Calculated properties

Q: What does r²SCAN give for an O atom (bonded to 2 In and 1 Ga; 3.35 Å from the defect) at an O vacancy (charge 0; the missing O was bonded to 3 In; nearest metals In at 1.9 Å, In at 2.1 Å, In at 2.4 Å, Ga at 3.3 Å and Ga at 3.6 Å) in low-density non-crystalline InGaZnO4 (mass density 4.75 g/cm³) (remark: not checked against measurements; a learned potential made the glass; with the core hole its sign may differ)?
A: The O 1s XPS binding energy shift (initial-state approximation) referenced to the mean of all O sites in the defect-free film is -0.29 eV and the initial-state contribution to the O 1s binding energy shift, referenced to the same atom with no defect present is 0.28 eV.